First-principles data

An O atom (bonded to C, and to Al of the surface) of intact adsorbed HCOOH on amorphous Al2O3 with 7.2 OH per nm² (coverage 0.90 per nm²) was studied in PBEsol ΔSCF on r2SCAN+rVV10 geometries (remark: one small patch, and a learned potential made the glass; the surface is metastable, as it has a lower form; at best metastable, as a reacted form is lower), where its O 1s BE (vs. E_vac of the adsorbate-free surface, one-point calibration to experiment) equals 538.85 eV and its ΔE_B(O 1s) relative to the substrate line equals 2.81 eV.

Within r2SCAN ΔSCF on r2SCAN+rVV10 geometries, a surface O atom (bonded to 3 Mo, and to Al of the adsorbate; 0.2 Å above the adsorbate-free surface's top heavy atom; one of 2 alike) beside reacted AlMe2Cl (split into CH3AlCl (on Mo and O) and CH3 (on Mo)) on Mo(110), with half a layer of O in threefold hollows (2×1) (coverage 0.89 per nm²) (remark: its lab check passed, but had no case like this; other products may be lower) is found to have an O 1s core-level binding energy (CLBE, Fermi-level reference, aligned to one measured peak) of 530.94 eV.